DFT results

vdW-DF-C09 run on MgZnI4 (P2/m), sheet, 2 layers finished: electron affinity χ = 4.12 eV
HSE06@PBE run on LiCaHSiO4 (P2_1) finished: computed band gap Eg = 6.74 eV